Task: estimate the DFT-PBE result for B2S2Te (I41md) (at 4.5 GPa).
Answer: relative volume variation -5.771 %

Task: estimate the DFT-PBEsol result for ordered Ge<sub>2.5</sub>Si<sub>0.5</sub>N<sub>4</sub> (Pm, #6) (-1% uniaxial strain along [010]) (remark: doubtful).
Answer: m<sub>h</sub>* (harmonic average over directions) 3.800 m_0

Q: What does DFT-r2SCAN give for Al<sub>3</sub>P<sub>2</sub>As (Pmm2, #25)?
A: The formation energy per atom is -0.71 eV atom⁻¹.

Task: estimate the DFT-PBE result for Zr<sub>2</sub>NbO<sub>6</sub> (P-3m1, #164) (+1% biaxial strain in the (0001) plane).
Answer: strain perpendicular to the (0001) plane -1.310 %

Task: estimate the DFT-PBEsol result for B2 lithium auride (remark: doubtful).
Answer: volume per atom 14.3 Å^3/atom

Q: What does DFT-PBEsol give for Zr2GeSiS2 (P-4m2)?
A: The formation energy per atom is -1.31 eV atom⁻¹.

Task: estimate the DFT (LDA) result for ordered Cd<sub>0.75</sub>Zn<sub>0.25</sub>Se (P-43m, #215).
Answer: theoretical band-gap energy 0.54 eV

Q: What does DFT-PBEsol give for ordered Sc<sub>0.5</sub>Al<sub>0.5</sub>N (P3m1, #156) (+3% biaxial strain in the (0001) plane, other dimensions held)?
A: The theoretical E<sub>g</sub>^dir is 2.797 eV.